First-principles data

Task: estimate the r2SCAN meta-GGA result for the Mg_In defect in ordered In0.25Ga0.25Al0.5N [P-42c, #112] (1 out of 4).
Answer: total magnetization of the cell 1 μ_B and maximum atom-resolved spin moment 0.175 μ_B

Q: What does r2SCAN meta-GGA give for Mo2WGe3Si3 [Cm, #8]?
A: The average DOS within approximately ±0.4 eV of the Fermi level is 0.140 states/eV per atom.

Task: estimate the DFT-LDA result for Pd2ZrSr [P4/mmm, #123].
Answer: average DOS within approximately ±0.2 eV of the Fermi level 0.630 states/eV per atom and average band velocity magnitude at EF 3.945 10⁵ m/s

Task: estimate the r²SCAN+D3(BJ) result for ordered SiTe0.25S1.75 [P1, #1].
Answer: mean atomic volume 26.1 Å^3/atom

Task: estimate the r2SCAN meta-GGA result for AlAu [Pnma, #62].
Answer: average DOS within approximately ±0.2 eV of the Fermi level 0.223 states/eV per atom

Task: estimate the DFT-LDA result for the Cl_Se defect (site 2 of 4) in ordered Cd0.625Hg0.375S0.5Se0.5 [R3m, #160] (1 out of 12) (remark: doubtful: it includes the strain energy of another functional's geometry).
Answer: substitution energy -0.29 eV

Q: What does r²SCAN+rVV10 give for a (11-20)-oriented surface of CrMgRbBr6 [P312, #149] (d_slab = 13.3 Å) (remark: doubtful: it includes the strain energy of another functional's geometry)?
A: The surface energy γ is 0.30 J m⁻².

Q: What does OFR2 give for AlZnMg6 [Cmmm, #65]?
A: The calculated band gap is 0.00 eV.

Q: What does DFT-LDA give for a neutral Rh-on-Pt antisite in ScRhPtZn [F-43m] (32-atom cell, from the pure elements) (remark: doubtful: it includes the strain energy of another functional's geometry)?
A: The formation energy is 0.26 eV.

Task: estimate the r2SCAN meta-GGA result for the (101) surface of NbNi [P4/mmm] (13.2 Å film).
Answer: workfunction 4.66 eV

Task: estimate the PBEsol+D3(BJ) result for Pb substituting for Al in Cd4Al6O12Te [I-43m] (1 in 12) (remark: doubtful: the moment doesn't fit the electron count, so bands are partly filled on this k-mesh).
Answer: total magnetization of the cell 0.749 μ_B and maximum atom-resolved spin moment 0.122 μ_B

Task: estimate the r2SCAN meta-GGA result for the Ga_Ge defect (site 2 of 3) in Sn2Ge3Si7 [Pm, #6] (1 out of 6) (remark: doubtful).
Answer: substitution energy 0.20 eV

Task: estimate the DFT (PBEsol) result for the Zr_Sn⁰ defect (site 1 of 2) in ordered Hf0.5Zr0.5SnO4 [Pm, #6] (pure-element reservoirs, 24-atom supercell).
Answer: formation energy -5.72 eV

Q: What does HSE06 hybrid DFT give for the (001) surface of Pd8Au3 [C2/m] (9.7 Å film)?
A: The average DOS within approximately ±0.2 eV of the Fermi level is 0.935 states/eV per atom.

Task: estimate the DFT (PBEsol) result for a (110)-oriented surface of Sn2ZnAg6 [Immm, #71] (d_slab = 11.4 Å).
Answer: surface energy γ 0.55 J m⁻²

Q: What does DFT (PBEsol) give for a (11-20)-oriented surface of ordered Ga0.75Al0.25N [R3m, #160] (d_slab = 7.9 Å)?
A: The electron affinity (EA) is 4.02 eV.

Task: estimate the vdW-DF3-opt1 result for CdMgZnS3 [Pm] (remark: doubtful: it includes the strain energy of another functional's geometry).
Answer: ΔE_mix vs. R3m CdZn2S3 and R3m CdMg2S3 5.630 meV per atom

Q: What does HSE06+D3(BJ) give for a free-standing 2D crystal of VZr3Te8 [R-3m, #166] (1-layer slab)?
A: The magnetization M is 0.15 μ_B/atom.

Q: What does r2SCAN meta-GGA give for a (100)-oriented surface of Sn2InNi2 [Pmmn, #59] (d_slab = 8.8 Å)?
A: The calculated band gap is 0.00 eV.

Task: estimate the rVV10 result for ScHI2 [R3m] (remark: doubtful).
Answer: electron effective mass 1.04 m0

Task: estimate the r2SCAN meta-GGA result for a (010)-oriented surface of Ca2N2I [C2/c, #15] (d_slab = 6.1 Å).
Answer: average DOS within approximately ±0.2 eV of the Fermi level 0.299 states/eV per atom

Q: What does r2SCAN meta-GGA give for the Va_Pd⁰ defect in Pd2Te3 [R-3m, #166] (Te-rich environment, 35 atoms per supercell)?
A: The formation energy is 0.05 eV.

Task: estimate the DFT (PBEsol) result for BaMn3As3 [P63/m].
Answer: mean atomic volume 18.9 Å^3/atom

Q: What does vdW-DF-cx give for a (100)-oriented surface of RuO2 [C2/m, #12] (d_slab = 13.8 Å)?
A: The workfunction is 5.68 eV.
Measurements on RuO2 (P42/mnm) find a work function of 5.1 eV.